r2SCAN meta-GGA run on CaSnSe2 (P4/mmm) (remark: doubtful) finished: alloy formation enthalpy from the Fm-3m parent compounds SnSe and CaSe = -3.243 meV atom⁻¹